surface-hydroxylated m-HfO2(-111) (2.3 OH_t and 2.3 OH_br per nm²), Si atom (in C2H6ClSi; bonded to 2 C and Cl, and to O of the surface) of reacted SiMe2Cl2 (split into C2H6ClSi (on Hf and O) and Cl (on Hf)), adsorbed at a surface density of 0.76 × 10¹⁴ per cm² / r²SCAN ΔSCF on r²SCAN+rVV10 geometries (remark: not checked against measurements; other products may be lower) / core-level Si 2p3/2 binding-energy shift (relative to Si bonded to 2 C and 2 Cl in gaseous SiMe2Cl2) -1.43 eV / initial-state part of the Si 2p3/2 shift (relative to Si bonded to 2 C and 2 Cl in gaseous SiMe2Cl2) -0.43 eV / final-state (screening) part of the Si 2p3/2 shift (relative to Si bonded to 2 C and 2 Cl in gaseous SiMe2Cl2) -1.00 eV
clean β-Si3N4(10-10) surface, Si atom (in ClH2Si; bonded to 2 H and Cl, and to N of the surface) of reacted SiH2Cl2 (split into ClH2Si (on N) and Cl (on Si)), adsorbed at a surface density of 0.76 × 10¹⁴ per cm² / r²SCAN ΔSCF on r²SCAN+rVV10 geometries (remark: not checked against measurements; other products may be lower) / Si 2p3/2 XPS chemical shift vs. Si bonded to 2 H and 2 Cl in SiH2Cl2 vapor -1.64 eV / ΔEB(Si 2p3/2), initial-state part (vs. Si bound to 2 H and 2 Cl in gas-phase SiH2Cl2) -0.33 eV / relaxation part of the Si 2p3/2 XPS chemical shift relative to silicon bonded to 2 hydrogen and 2 chlorine atoms in gas-phase SiH2Cl2 -1.31 eV